Within DFT-PBEsol, the Rb4NiO4 (010) surface in C2/m (12.7 Å film) is found to have a magnetic moment of 0.22 Bohr magnetons per atom.
the CrAl2 (001) surface in I4_1/amd (17.3 Å film) was studied in DFT-r2SCAN, where its magnetic moment equals 1.02 Bohr magnetons per atom.
the IrNi5 (010) surface in Cm (7.6 Å film) was studied in vdW-DF, where its magnetic moment equals 0.65 Bohr magnetons per atom.
Within DFT-HSE06, the (100) surface of Np2Ni2In in P4/mbm (10.5 Å film) (remark: not the ground state) is found to have a magnetic moment of 1.64 Bohr magnetons per atom.